DFT results

r2SCAN predicts that V2SiO7 [Pa-3] has a D_calc of 2.97 g/cm³, a signed distance to the hull of all other phases (positive above) of 59 meV atom⁻¹ and a cohesive energy of 5.97 eV/atom.
r2SCAN gives K3BaNb4O12 [Im-3m] a D_calc of 5.21 g/cm³, a signed distance to the hull of all other phases (positive above) of 0 meV atom⁻¹, a cohesive energy of 6.10 eV/atom and an electronic density of states at the Fermi level N(EF) of 0.15 per eV per atom.
r2SCAN predicts that Y3MgZn4 [P4/mmm] has a D_calc of 5.37 g/cm³, a signed distance to the hull of all other phases (positive above) of 74 meV atom⁻¹, a cohesive energy of 2.81 eV/atom and an electronic density of states at the Fermi level N(EF) of 0.62 per eV per atom.
r2SCAN+rVV10 gives SrSn3Se4 [Pm-3m] a D_calc of 5.66 g/cm³, a signed distance to the hull of all other phases (positive above) of 36 meV atom⁻¹, a cohesive energy of 3.79 eV/atom and an electronic density of states at the Fermi level N(EF) of 0.01 per eV per atom.
r2SCAN predicts that LaZr4N5 [I4/m] has a D_calc of 7.22 g/cm³, a signed distance to the hull of all other phases (positive above) of 138 meV atom⁻¹, a cohesive energy of 6.80 eV/atom and an electronic density of states at the Fermi level N(EF) of 0.34 per eV per atom.
r2SCAN gives ordered Ni2CuGe0.5Si0.5 [P4/mmm] a D_calc of 8.67 g/cm³, a signed distance to the hull of all other phases (positive above) of 73 meV atom⁻¹, a cohesive energy of 4.60 eV/atom and an electronic density of states at the Fermi level N(EF) of 0.47 per eV per atom.
r2SCAN+rVV10 predicts that Te2O3F2 [P-1] has a D_calc of 5.71 g/cm³, a signed distance to the hull of all other phases (positive above) of -20 meV atom⁻¹ and a cohesive energy of 3.76 eV/atom.
r2SCAN+rVV10 gives Ag4Bi2O5 [Pnna] a D_calc of 8.79 g/cm³, a signed distance to the hull of all other phases (positive above) of 7 meV atom⁻¹ and a cohesive energy of 3.61 eV/atom.